Within hybrid DFT (HSE06), Ca3In2O6 (space group I4/mmm) is found to have a V/N of 14.6 Å³/atom.